First-principles data

formula	space group	case	functional	remark	result
Cd2InSbO6	R3	on the lattice of Mg2InSbO6	SevenNet-0+D3(BJ) (machine-learned potential)	-	elastic stiffness c44 56.78 GPa; Poisson's ratio (Hill) 0.411; longitudinal wave velocity of the polycrystalline aggregate 6.190 km s⁻¹; aggregate shear-wave velocity VS 2.411 km s⁻¹; Debye characteristic temperature from elastic data 361.6 K
C14H24N2NiO15P4	C2/c	at 0.5 GPa	r²SCAN+rVV10	-	cell parameter a 18.57 Å; lattice parameter b 17.31 Å; unit cell dimension c 7.105 Å; density 1.986 g/cm^3; ⟨dNN⟩ 1.171 Å; minimum distance from N to its nearest neighbors 1.331 Å
Mo2NiCo	P4/mmm	on the lattice of Mo2RhCo	WC	doubtful	Fermi velocity averaged over the Fermi surface 3.278 10⁵ m/s
Fe4PdMn4	I4/mmm	-	SevenNet-l3i5 (machine-learned potential)	-	V/N 11.2 Å³/atom